Y10Mg11In12O44 (space group P-1) by DFT (r2SCAN) → computed energy band gap 2.71 eV
Ni2NbSe6 (space group No. 164) by hybrid DFT (HSE06) → computed energy band gap 0.00 eV